DFT results

With DFT (LDA), we obtain for the (0001) surface of eta-TiNi3 in P63/mmc (10.3 Å film) a density of states within about 0.2 eV of the Fermi level of 0.930 states/eV per atom. With DFT (LDA), we obtain for the (001) surface plane of FOV in No. 62 (film 10.3 angstroms in thickness) a work function of 5.16 eV. With DFT (r2SCAN), we obtain for C2La3Si2 in No. 139 a volume of 21.7 Å³/atom. Calculations on Ba2SnTeS6 in Pmn21 with PBEsol+SOC yield a hole mass (harmonic mean over directions) of 0.857 m_e. With DFT (PBEsol), we obtain for the (100) surface of BeCd3S4 in I-42m (11.2 Å film) an electron affinity of 5.33 eV. Calculations on an iodine-for-selenium substitution (ISe) in InNi5Se in No. 123 (1 out of 4) with DFT (PBEsol) yield a density of states within about 0.4 eV of the Fermi level of 0.653 states/eV per atom. Calculations on AgBaCaPd in No. 5 with DFT (PBEsol) yield an elastic Debye temperature of 182.8 K. Calculations on a silicon-for-arsenic substitution (SiAs) in NaCl-type AsU (1 out of 16) with DFT (LDA) (remark: doubtful: it includes the strain energy of another functional's geometry) yield a substitution energy of 1.55 eV. Calculations on V substituting for Al in Al2O3 in Pbcn (1 in 16) with DFT (r2SCAN) yield a net spin moment of the cell of 2 μB. Calculations on an ultrathin sheet of SSeZr in No. 10 (4 ML) with rVV10 yield an electron affinity of 5.51 eV. With DFT (r2SCAN), we obtain for a selenium-for-chlorine substitution (SeCl) in Cl6CsMgTl in No. 149 (1 out of 18) a net spin moment of the cell of 1 μB and a largest spin moment on one atom of 0.680 μB. With r2SCAN+D3(BJ)-ATM, we obtain for the (110) surface plane of AgY4Zn in No. 123 (film 7.5 angstroms in thickness) a surface energy of 1.11 J/m2. Calculations on alpha-N2SZr2 with DFT (PBEsol) yield an energy of formation of -1.85 eV/atom. With DFT (r2SCAN), we obtain for CN2Zn in No. 166 (remark: doubtful) a hole mass (harmonic mean over directions) of 0.868 m_e. With r2SCAN+rVV10, we obtain for the (11-20) surface of FePt2Au in R-3m (4.1 Å film) (remark: doubtful: it includes the strain energy of another functional's geometry) a surface energy of 2.17 J/m2. With rVV10, we obtain for an arsenic-for-selenium substitution (AsSe) (site 2 of 3) in MoSe3TeZr in No. 156 (1 out of 12) a density of states within about 0.4 eV of the Fermi level of 0.593 states/eV per atom. With DFT (PBEsol), we obtain for AsCsS3 in No. 71 a shear modulus (Hill average) of 4.26 GPa, a Young's modulus (Hill average) of 11.01 GPa, a highest zone-centre vibration of the computed cell of 477.8 cm⁻¹, a Poisson's ratio (Hill average) of 0.293, a longitudinal speed of sound in a polycrystal of 2.087 km/s and a transverse speed of sound in a polycrystal of 1.129 km/s. Calculations on the (101) surface plane of CuOSSc in No. 129 (film 13.2 angstroms in thickness) with DFT (LDA) (remark: doubtful: the cells may differ in a second way, such as a distortion that only some of them made, so their differences needn't come from the stated change) yield a surface energy of 0.74 J/m2. With PET-MAD-S 1.6 (machine-learned potential), we obtain for the (11-20) surface plane of La2RuSi in No. 160 (film 8.4 angstroms in thickness) a surface energy of 0.99 J/m2. Calculations on a hafnium-for-lutetium substitution (HfLu) in Lu2MnSe4 in No. 141 (1 out of 8) with B3LYP (remark: doubtful: the moment doesn't fit the electron count, so bands are partly filled on this k-mesh) yield a calculated widest gap near the Fermi level of 1.453 eV, a calculated gap between filled and empty levels of 0.000 eV, a net spin moment of the cell of 19.5 μB and a largest spin moment on one atom of 4.396 μB. With DFT (r2SCAN), we obtain for a film with its surfaces parallel to the (100) planes of Co3Fe2Ni2 (thickness: approx. 8 Å, indexing: ordered cell, substitution: Mn for outermost Fe) a density of states within about 0.2 eV of the Fermi level of 0.679 states/eV per atom, a spin polarisation near the Fermi level of -59.40 % and a largest spin moment on one atom of 4.102 μB. With rMS-RPBEl, we obtain for the (001) surface of Mg2La8In in C2/m (15.2 Å film) a density of states within about 0.2 eV of the Fermi level of 1.165 states/eV per atom. With mBEEF, we obtain for In3AlAs2Sb2 in P1 a calculated gap between filled and empty levels of 0.154 eV. With DFT (PBEsol), we obtain for P substituting for S in TiS in P-6m2 (1 in 27) a substitution energy of 0.97 eV.